Simulation summary

We ran optB88-vdW on Sn5C (I-4m2) and found that its near-Fermi-level density of states (DOS, window half-width ≈ 0.2 eV) is 0.337 states/eV per atom.
When AuPtCa2 (P4/mmm) is calculated with PBEsol (remark: doubtful), the near-Fermi-level density of states (DOS, window half-width ≈ 0.2 eV) is 0.412 states/eV per atom.
We ran HSE06 on Mg4AuIn (I422) and found that its near-Fermi-level density of states (DOS, window half-width ≈ 0.2 eV) is 0.336 states/eV per atom.
When A15 IrTi3 is calculated with LDA, the near-Fermi-level density of states (DOS, window half-width ≈ 0.2 eV) is 1.347 states/eV per atom.
When Ir3Rh (P4/mmm) is calculated with r²SCAN+SOC, the near-Fermi-level density of states (DOS, window half-width ≈ 0.2 eV) is 0.981 states/eV per atom and the average v_F is 5.477 10⁵ m/s.
When V4GeSiN2 (P-6m2) is calculated with SCAN, the near-Fermi-level density of states (DOS, window half-width ≈ 0.2 eV) is 0.815 states/eV per atom.
We ran r2SCAN on Cu2AgTa (P4/mmm) and found that its near-Fermi-level density of states (DOS, window half-width ≈ 0.2 eV) is 0.623 states/eV per atom, its average v_F is 5.045 10⁵ m/s, its intraband plasma frequency ω_p (isotropic average) is 5.881 eV, its basal-plane Drude plasma energy ħω_p is 6.379 eV, its ω_p ∥ c is 4.731 eV and its orientation-averaged ρλ product is 8.576 10⁻¹⁶ Ω m².
We ran WC on Ni2Co5Mn (I4/mmm) (in the MnCo5Pt2 lattice) and found that its near-Fermi-level density of states (DOS, window half-width ≈ 0.2 eV) is 1.154 states/eV per atom, its electron spin polarization in an energy window around E_F is -64.93 % and its largest local magnetic moment (spin contribution) is 3.174 Bohr magnetons.